Computed values

When Pt2/Co(0001) (not reacted with the substrate) is calculated with r2SCAN+rVV10 (remark: this method missed its lab check), the energy of the heaped or upright form less the flat-lying form is 3.15 eV.
We ran optB88-vdW//rev-vdW-DF2 on CHCHCHC on (010)-oriented NiSi with a mixed Ni/Si terminating layer (crystal axes chosen so that b < a < c) (remark: the same calculation in rev-vdW-DF2 missed its lab check; the surface itself rearranges) and found that its formation energy (reference species: CH₄(g), H₂(g)) is 3.80 eV.
We ran RPBE//rev-vdW-DF2 on the elementary step cyclo[C(CH(CH₃)₂)CH₂CH₂CH(CH₃)CHCH]* -> cyclo[C(CH(CH₃)₂)CH₂CH₂C(CH₃)CHCH]* + H* on the Ru(10-11) surface (remark: not checked against measurements) and found that its energy change of the surface reaction, each species adsorbed on its own is -0.32 eV.
We ran DFT-HSE06 on an O vacancy with 2 N in place of 2 O beside it near the interface of amorphous Al2O3 on amorphous InGaZnO4 (1.2 Å into the amorphous Al2O3 from interface 1) (remark: one site in one model; a metastable level; the glass itself may hold the carrier; the defect moves or rebonds away from this site; includes a wider rearrangement of the stack; an unsure charge correction; this method missed its lab check) and found that its trap energy E_T − E_V for the +3/+2 transition, with respect to the a-InGaZnO₄ valence band is 1.76 eV.